Compound & Symmetry & Case & Method & Electron affinity (EA) [eV] & experimental value \\
\hline
zincblende GaN & - & (110) surface plane, film 6.4 angstroms in thickness & GGA-PBEsol & 4.20 & GaN (P63mc): electron affinity = 4 eV \\
Hf3Zr2S10 & C2/m & two-dimensional crystal, 1L & vdW-DF-C09 & 5.28 & - \\
orthorhombic CsAgCl2 & - & (001) surface plane, film 5.8 angstroms in thickness & PBE+D4 & 2.61 & - \\
Hf2S3Se & Cm & sheet, 1 layer & r2SCAN+D3(BJ) & 5.07 & - \\
KMgSb & P63mc & (10-10) surface, 4.2 Å film & PBE0@PBE & 2.11 & - \\
YSc4N5 & C2/m & (100) surface, 9.4 Å film & GGA-PBE & 3.11 & - \\
RbLaO2 & R-3m & (11-20) surface, 5.6 Å film & HSE06@PBE & 1.15 & - \\
fluorite CdF2 & Fm-3m & (111) surface, 15.9 Å film & GGA-PBE & 5.29 & CdF2 (fluorite, Fm-3m): electron affinity = 4 eV (single crystal, photoemission yield) \\